DFT results

m-HfO2, tungsten-lanthanum pair (W_Hf–La_Hf), charge -2, spin 3/2, about C1 symmetry, nucleus: O with 1 Hf at 2.02 Å, 1 W at 2.03 Å and 1 La at 2.24 Å, 2.03 Å from the atom with the most spin | PBEsol on HSE06 geometries | a_iso(¹⁷O) 1.92 MHz | A_dip(¹⁷O) (A∥ = A_iso + 2A_dip) 1.75 MHz | quadrupolar coupling constant χ of oxygen-17 -2.66 MHz | net unpaired spin inside the atomic Voronoi polyhedron 0.114 electrons
α-cristobalite SiO2(101) with 4.9 F per nm², ligand transfer F* + HfCl4 → Cl* + HfFCl3, which hands Cl to a top Si atom (originally bonded to 3 O and 1 F), 1.63 nm² cell | transition-state theory on RPBE//r2SCAN+rVV10 (remark: r2SCAN+rVV10 missed its lab check on barriers; a higher saddle may lie on the way) | base-10 logarithm of the forward rate per unoccupied site in s⁻¹, from the gas at 1 Torr, 150 °C -21.3 | base-10 logarithm of the forward rate per unoccupied site in s⁻¹, from the gas at 1 Torr, 250 °C -17.2 | base-10 logarithm of the forward rate per unoccupied site in s⁻¹, from the gas at 1 Torr, 350 °C -14.4